Task: estimate the r²SCAN result for the (110) surface of ZnGa2SnN4 in Cmc21.
Answer: surface energy γ 1.40 J m⁻²